With DFT (r2SCAN), we obtain for ReGe2 (102) (#62) a WF of 4.70 eV.
Calculations on La3Si2O (111) (#65) with r2SCAN+rVV10 yield a WF of 2.78 eV.
Calculations on SrCaInN (041) (#63) with DFT (r2SCAN) yield a WF of 2.97 eV.
With RPBE, we obtain for Pd4ZnSi (110) (#62) a WF of 4.39 eV.
Calculations on Cu3Au4 (105) (#139) with DFT (r2SCAN) yield a WF of 4.87 eV.
Calculations on the (113) surface of Pd4Ge (P-1) with DFT (r2SCAN) yield a WF of 4.89 eV.
Calculations on Nb2Ir6B (110) (#225) with DFT (r2SCAN) yield a WF of 4.63 eV.
Calculations on the (100) surface of Lu3Ni2Ga4 (Pnma) (no spin) with DFT (r2SCAN) yield a WF of 3.29 eV.
With DFT (r2SCAN), we obtain for the (010) surface of CaMg2Cu2 (Cmmm) a WF of 2.80 eV.
Calculations on cubic Laves phase NdIr2 (111) with DFT (r2SCAN) yield a WF of 2.86 eV.
Calculations on Hf2ZrFe9 (01-18) (#166) with DFT (r2SCAN) yield a WF of 3.90 eV.
Calculations on AuTi5N4 (0001) (#194) with DFT (r2SCAN) yield a WF of 3.95 eV.
Calculations on HfNbB3 (010) (#63) with DFT (r2SCAN) yield a WF of 3.97 eV.
With r2SCAN+rVV10, we obtain for In2BiSe (10-12) (#164) a WF of 4.71 eV.
Calculations on Cu3Au-type Pt3In (221) with DFT (r2SCAN) yield a WF of 4.79 eV.
With DFT (r2SCAN), we obtain for the (201) surface of NbGe (P213) a WF of 4.23 eV.